Computed values

crystal, system, functional, remark, length of the newly formed Hf-O bond in the product [angstrom]
hydroxylated rutile-phase SnO₂(110) bearing 4.7 terminal and 4.7 bridging OH groups per nm², "reaction O-H* + Hf(NMe2)4 → O-Hf(NMe2)3* + HNMe2 (first ligand exchange), surface supercell of 1.29 nm²", r²SCAN+rVV10, "charge probably enters the slab's conduction band, so it's sensitive to the k-mesh and method; sensitive to the slab's thickness", 2.23